Calculated properties

At the DFT (LDA) level, HgTe (F-43m) shows a relative energy vs. the P42/mnm polymorph of -52.42 meV per atom. At the DFT (LDA) level, BeO (Fm-3m) shows a relative energy vs. the P42/mnm polymorph of 413.2 meV per atom. At the SG4 level, CSe2 (Cmce) (remark: doubtful: it includes the strain energy of another functional's geometry) shows a relative energy vs. the P42/mnm polymorph of -11.86 meV per atom. According to RPA@r²SCAN, CO2 (Pbcn) has a relative energy vs. the P42/mnm polymorph of 9.83 meV per atom. According to optB88-vdW, F2Kr (Fm-3m) (remark: doubtful: it includes the strain energy of another functional's geometry) has a relative energy vs. the P42/mnm polymorph of 644.1 meV per atom.